DFT results

InGaZnO4 (space group P2/m), interstitial F next to interstitial H, Ga and Zn ordered in rows, charge +1, spin 1/2, about C1 symmetry, nucleus: Zn with 4 O at 1.96 to 2.02 Å, 2.02 Å from the atom with the most spin by DD-PBE0 on HSE06 geometries (remark: a lower, rearranged state exists; the isotropic part lacks core polarization) → ⁶⁷Zn Fermi contact parameter a -12.1 MHz, axial hyperfine parameter b(⁶⁷Zn) (where A∥ = a + 2b) -0.96 MHz
pristine m-HfO₂(-111), ordered monolayer of the phosphonic acid C18H39O3P (R-PO(OH)2 → RPO3H* + H*, R = octadecyl, H* on a surface anion), packing density 4.58 molecules/nm², 2 per supercell by rev-vdW-DF2 (remark: a proton has passed between the heads, so the equation gives their average form) → no. of gauche bonds in tails 0 per cell, average number of bonds to the surface 1.5 per molecule, bond length ⟨r(O_mol–Hf_surf)⟩ 2.16 angstrom
gaseous LuCl2, name: lutetium dichloride by binary-encounter-Bethe (BEB) theory on Hartree-Fock orbitals with an ωB97M-V threshold (remark: not checked against measurements; Hartree-Fock's electronic state may differ from DFT's) → total ionisation cross section σ_ion for 50 eV electrons 10.1 Å², total ionisation cross section σ_ion for 70 eV electrons 10.5 Å², total ionisation cross section σ_ion for 100 eV electrons 10.1 Å², total ionisation cross section σ_ion for 200 eV electrons 8.03 Å², total ionisation cross section σ_ion for 500 eV electrons 4.94 Å², total ionisation cross section σ_ion for 1000 eV electrons 3.16 Å²
gaseous [ZrI4]2 by PBE0-D3(BJ) → shortest centre–ligand Zr–I bond length 2.688 angstrom, longest Zr-I bond length, centre to ligand 3.205 angstrom, IAO atomic charge at the Zr centre 0.76 e, Bader charge of the central Zr atom 2.00 e, distance between the two central atoms 3.795 angstrom
S in fcc Cu: grain-boundary diffusion, Σ9 (221)[1-10] symmetric tilt by PBEsol (remark: the same calculation in r2SCAN missed its lab check) → relative stability of substitutional S (energy above the lowest-energy S state there) 0.00 eV, relative stability of the S_Cu–V_Cu pair (energy above the most stable S state there) 0.39 eV, excess energy of interstitial or interstitialcy S over the most favorable S state there 0.30 eV
(3NH₂ + NH₃)/AlN(0001) with one adsorbate on each top-layer Al, Cl atom (no bond to the surface; accepting 3 H bonds from N) of reacted HCl (split into Cl (with no bond to the surface) and H (on N)), adsorbed at a surface density of 1.00 × 10¹⁴ per cm² by PBEsol ΔSCF on r²SCAN+rVV10 geometries (remark: its lab check passed, but had no case like this; the slab has an unscreened polarization field; the slab's own field lowers the top's lines by roughly 0.55 eV against the substrate's; other products may be lower) → Cl 2p3/2 XPS peak position on a binding-energy scale zeroed at the adsorbate-free surface's vacuum level and calibrated with one measured line 200.92 eV
CCHCH₂CHCCH₂CH₂CHO adsorbed on the Ru (0001) facet by rev-vdW-DF2 → minimum adsorbate–surface C–Ru distance 2.01 angstrom, minimum adsorbate–surface H–Ru distance 1.87 angstrom, minimum adsorbate–surface O–Ru distance 2.06 angstrom, d_max(C-C) within the adsorbate 1.53 angstrom, length of the longest C-H bond within the adsorbed species 1.21 angstrom, C-O bond length of the adsorbed species 1.33 angstrom
aqueous-phase scission of the zirconium–oxygen bond in Zr(OH)₃-OZr(OH)₃ (a molecular model for ZrO₂) by the H₂PO₄⁻ ion, 3 additional explicit waters, etchant concentration 1 mol/L, via initial coordination of the entering group to the metal by r²SCAN-D4/SMD//B3LYP-D4 (remark: this method missed its lab check; includes the metal's uptake of water; the metal may hold too few waters; forms with a further bridge, which can be much lower, were left out) → ΔG of INT3 vs. separated reactants (bond intact, new ligand other than H2O on the metal, 25 °C) -120.2 kJ mol⁻¹, Gibbs free energy of the fourth transition state (Zr-O bond cleavage) relative to the separated reactants at 25 °C -76.6 kJ mol⁻¹, relative Gibbs energy of the post-reaction complex (25 °C, separated reactants as zero) -81.0 kJ mol⁻¹
zinc-blende GaAs (space group F-43m), N on As's site next to a vacancy of As, charge -1, C1 symmetry, local vibrational mode: the highest of 3 by PBEsol at r²SCAN's lattice → harmonic vibrational frequency (64-site supercell, single k-point) 453 cm^-1
single F_Rh defect on a site 2.2 Å under the stepped (211) surface of Rh by rev-vdW-DF2 (remark: this method missed its lab check on pure metals) → incorporation energy of F in place of Rh (F supplied by gaseous HF minus ½ H₂, displaced atom going to crystalline Rh) 3.32 eV, solute segregation energy (zero at the corresponding site 4.5 Å deep, negative where this site is more stable) -0.35 eV
a-In–Ga–Zn–O with cation ratio In:Ga:Zn = 3:1:2, O atom (of a hydroxyl; neighbours Zn at 1.94 Å (which has 4 O), Zn at 2.11 Å (4 O), In at 2.30 Å (6 O); H at 0.975 Å; 0.98 Å from the defect) at interstitial H (charge +1; as a hydroxyl; nearest metals Zn at 2.3 Å, Zn at 2.5 Å, Zn at 2.5 Å, In at 2.6 Å and In at 2.7 Å), broadened by 1 eV, energy scale aligned to the experimental peak of ZnO by LAK with a full core hole on r²SCAN geometries (remark: such values missed their lab check; a learned potential made the glass) → oxygen K-edge photoabsorption onset (defined by σ reaching 0.25 Mb) 533.91 eV, centroid energy of the O K-edge absorption spectrum between 528 and 548 eV 539.19 eV, O K-edge XANES peak energy (peak 1 of 2) 536.0 eV, energy of the 2nd of 2 maxima in the oxygen K-edge X-ray absorption spectrum 539.3 eV
CsCl-type RhAl(110) with an ordered adlayer of one H atom per primitive surface cell, primitive surface unit cell by PBEsol + Boltzmann transport (remark: the same calculation in r2SCAN missed its lab check on pure metals; the layer's order was imposed; the layer has no moiré or disorder to scatter from) → complement of the specularity parameter, 1 - p (0 for specular scattering) 0.108, resistivity increase due to surface scattering times film thickness, per surface, for thick films, averaged over the direction of current flow 2.98 μΩ cm nm, excess resistivity × film thickness per surface, thick-film limit, for current flow along [001] 1.74 μΩ cm nm, excess resistivity × film thickness per surface, thick-film limit, for current flow along [1-10] 4.20 μΩ cm nm